PBEsol+SOC gives MnCoP2 (space group P4/mmm) (at 6 GPa) an average DOS within approximately ±0.4 eV of the Fermi level of 0.813 states/eV per atom.